DFT results

compound & symmetry & system & method & result \\
\hline
Tb$_{2}$MnCo$_{3}$Si$_{4}$ & C222 & - & DFT (PBEsol) & crystallographic density D$_{x}$ 7.685 g cm⁻³; average nearest-neighbour interatomic distance 2.401 Å; a 5.479 Å; unit-cell edge length b 9.529 Å; lattice constant c 5.479 Å; average distance between Mn and its 4 nearest neighbours 2.252 Å \\
TiGe & Imm2 & on the lattice of SnGe & r2SCAN meta-GGA & electronic DOS in a window of about ±0.2 eV centered on the Fermi energy 0.440 states/eV per atom; spin polarization near E$_{F}$ 49.29 %; largest atomic spin magnetic moment 1.360 μB \\